Simulation summary

PET-OMat-S (machine-learned potential) gives orthorhombic PdPtGe2 [Pmn2_1, #31] (at a pressure of 2.5 GPa) a cell volume per atom of 16.5 Å^3/atom.
revPBE gives trigonal PtVS2Se2 [P-3m1, #164] a net spin moment of 0.18 μB per atom.